SCAN run on Pt6Ag2B (Fm-3m) (remark: doubtful: it includes the strain energy of another functional's geometry) finished: formation energy from the elements = -0.12 eV/atom
PBEsol run on Nb5Mo3 (P4/mmm) finished: electronic DOS in a window of about ±0.2 eV centered on the Fermi energy = 0.730 states/eV per atom, G_VRH = 69.32 GPa, Hill Young's modulus EH = 187.9 GPa, C11 = 377.2 GPa, C12 = 136.0 GPa, C13 = 142.8 GPa
r2SCAN run on Ga2O3 (R-3), at 9 GPa finished: static k value = 13.6; vs experiment: Ga2O3 (β, monoclinic, C2/m) at ambient pressure: static permittivity 10
LDA+SOC run on Ag2CdI4 (I-42m) (remark: without LO-TO splitting) finished: highest optical phonon frequency at Γ = 150 1/cm
LDA run on tetragonal Fe2B, at 8 GPa finished: net magnetization = 0.66 Bohr magnetons per atom; vs experiment: Fe2B (CuAl2 type, I4/mcm) at ambient pressure: saturation moment per atom 1.27 μB
LDA run on SnPbGe3Si3 (Pm), +1.6% biaxial strain in the (001) plane finished: lowest optical phonon frequency at Γ (imaginary shown as negative) = 46.05 1/cm
PBEsol run on Ca3AlGa2Si2NbO14 (C2), +0.5% uniaxial strain along [100] finished: lowest optical phonon frequency at Γ (imaginary shown as negative) = 54.18 1/cm, one-third of the trace of the high-frequency dielectric tensor = 3.564, static refractive index n(0) averaged over directions = 1.888
PBEsol run on wurtzite ZnTe (P63mc) finished: E − EZB = 6.63 meV atom⁻¹
SevenNet-l3i5 (machine-learned potential) run on Na2LiTaO4 (Cm) finished: formation energy from the elements = -2.28 eV/atom
MACE-MPA-0 (machine-learned potential) run on Sr2CaPbTe4 (P2/m), +1.5% uniaxial strain along [001], other dimensions held finished: energy relative to the unstrained structure = 1.608 meV atom⁻¹, tension-positive uniaxial stress = 0.943 GPa
LDA run on Sr2IrCu (R3m) finished: formation energy from the elements = -0.16 eV/atom
PBEsol run on Ir2TiAl4 (R-3m) finished: C33 = 303.2 GPa, C44 = 61.82 GPa, Hill-averaged Poisson ratio = 0.331, longitudinal sound speed in the polycrystalline material = 5.544 km/s, polycrystalline shear wave velocity = 2.784 km/s, θD^el = 375.0 K
r²SCAN+rVV10 run on ZrSnSe4 (C2/m), on the lattice of ZrTiSe4 finished: lowest optical phonon frequency at Γ (imaginary shown as negative) = 40.98 1/cm
r2SCAN run on Zr4CoPd (I422) finished: electronic DOS in a window of about ±0.4 eV centered on the Fermi energy = 1.206 states/eV per atom, frequency of the highest optical mode at Γ in the computed cell = 205.9 1/cm
r²SCAN+D3(BJ) run on HP1-SiS2 finished: lowest optical phonon frequency at Γ (imaginary shown as negative) = 83.44 1/cm
r2SCAN run on K2SnSe3 (P-1), -1.5% biaxial strain in the (001) plane (remark: without LO-TO splitting) finished: highest optical phonon frequency at Γ = 267 1/cm
PET-OMAD-S (machine-learned potential) run on BaPdGeSi2 (I4mm) (remark: without LO-TO splitting) finished: highest optical phonon frequency at Γ = 295 1/cm
HSE03 run on Sb (I4/mmm) finished: calculated Eg = 0.00 eV; vs experiment: Sb (amorphous): band gap 0.1 eV
PBEsol run on BaMg2As2O8 (R-3) finished: lowest optical phonon frequency at Γ (imaginary shown as negative) = 72.07 1/cm, one-third of the trace of the high-frequency dielectric tensor = 3.245, static refractive index n(0) averaged over directions = 1.801, signed birefringence (nε − nω) = -0.022
PET-OMAD-S (machine-learned potential) run on GaAl3AsSb3 (R3m) (remark: without LO-TO splitting) finished: highest optical phonon frequency at Γ = 345 1/cm
r²SCAN+D3(BJ) run on cubic CaSiO3 perovskite (Pm-3m), +4.5% biaxial strain in the (110) plane finished: energy relative to the unstrained structure = 59.86 meV atom⁻¹, mean biaxial stress (tension positive) = 21.79 GPa
r2SCAN run on Sr3AlO (Pm-3m) finished: electronic DOS in a window of about ±0.2 eV centered on the Fermi energy = 0.892 states/eV per atom, G_VRH = 19.89 GPa, Hill Young's modulus EH = 51.75 GPa, C11 = 54.37 GPa, C12 = 37.84 GPa, C44 = 35.30 GPa
LAK run on TaAu3 (P63/mmc) finished: formation energy from the elements = 0.19 eV/atom
DD-RSH-CAM+SOC run on SrHgO2 (P63/mmc) finished: calculated direct gap Eg,dir = 5.653 eV